PBEsol gives Ti3NbNi2 (space group Fmm2, no. 42) a Debye temperature from elastic wave velocities of 329.2 K.

r2SCAN+D3(BJ) gives Hg3GeO4 (space group P1, no. 1) a Debye temperature from elastic wave velocities of 176.9 K.

LDA predicts that CdPb3Se3Te (space group R3m, no. 160) has a Debye temperature from elastic wave velocities of 121.6 K.

PBEsol gives Nb3Mo3PtAl (space group Pmm2, no. 25) a Debye temperature from elastic wave velocities of 400.9 K.

r2SCAN gives NaLiZnGeSe4 (space group Pc) a Debye temperature from elastic wave velocities of 201.0 K.

PBEsol predicts that Lu2InSe (space group R-3m, no. 166) has a Debye temperature from elastic wave velocities of 226.2 K.

HISS+SOC gives Nb2Sn (space group Cmmm, no. 65) a Debye temperature from elastic wave velocities of 342.5 K.

PBEsol gives Na2Ag3Br5 (space group C2/m, no. 12) a Debye temperature from elastic wave velocities of 169.3 K.

PBEsol predicts that YGaN2 (space group P-4m2, no. 115) has a Debye temperature from elastic wave velocities of 340.5 K.

PBEsol predicts that In4AlSb5 (space group Imm2) has a Debye temperature from elastic wave velocities of 208.1 K.

PET-MAD-S 1.6 (machine-learned potential) predicts that PbHg2MgTe3S (space group P1, no. 1) has a Debye temperature from elastic wave velocities of 109.0 K.

PBEsol gives Sr3Lu2O5Te (space group P4/mmm, no. 123) a Debye temperature from elastic wave velocities of 291.1 K.

PBEsol gives In2CS (space group I-42d, no. 122) a Debye temperature from elastic wave velocities of 317.3 K.

PBEsol gives GaAl3N3P (space group Amm2) a Debye temperature from elastic wave velocities of 664.2 K.

PBEsol gives W5Ru3 (space group Cmmm, no. 65) a Debye temperature from elastic wave velocities of 368.6 K.

PET-OMAD-S (machine-learned potential) predicts that In2Ga5N4As3 (space group Cm, no. 8) has a Debye temperature from elastic wave velocities of 363.6 K.